DFT results

With Boltzmann equation in r2SCAN+rVV10, with Al's mass set to 70.5, we obtain for wurtzite AlSb (P63mc) (temperature: 300, mass of: Al, mass: 70.5) a relative coherence contribution to the lattice thermal conductivity at 300 K (BTE, r2SCAN, one element's mass changed) of 0.08 %, a 4-phonon to total scattering rate ratio τ_4ph⁻¹/τ_tot⁻¹ for heat-carrying modes with one element's mass rescaled (phonon BTE, r2SCAN, 300 K) of 22.6 %, a mean free path above which phonons carry half of the heat at 300 K (Boltzmann transport equation, r²SCAN, altered mass for one element) of 726.7 nm, a lattice thermal conductivity along the a axis at 300 K from the Boltzmann transport equation in r2SCAN with the atomic mass of one element changed of 36.14 W/(m·K), a b-direction κph at 300 K from the Peierls–Boltzmann equation at the r²SCAN level, with one element assigned a different atomic mass of 36.14 W/(m·K) and a κph ∥ c (300 K, phonon BTE, DFT-r2SCAN, modified mass for one element) of 35.40 W/(m·K). With Boltzmann equation in r2SCAN, with O's mass set to 4, we obtain for La2MgGeO6 (R-3) (temperature: 300, mass of: O, mass: 4.0) a relative coherence contribution to the lattice thermal conductivity at 300 K (BTE, r2SCAN, one element's mass changed) of 5.09 %, a 4-phonon to total scattering rate ratio τ_4ph⁻¹/τ_tot⁻¹ for heat-carrying modes with one element's mass rescaled (phonon BTE, r2SCAN, 300 K) of 19.0 %, a mean free path above which phonons carry half of the heat at 300 K (Boltzmann transport equation, r²SCAN, altered mass for one element) of 40.8 nm, a lattice thermal conductivity along the a axis at 300 K from the Boltzmann transport equation in r2SCAN with the atomic mass of one element changed of 5.96 W/(m·K), a b-direction κph at 300 K from the Peierls–Boltzmann equation at the r²SCAN level, with one element assigned a different atomic mass of 5.96 W/(m·K) and a κph ∥ c (300 K, phonon BTE, DFT-r2SCAN, modified mass for one element) of 7.83 W/(m·K).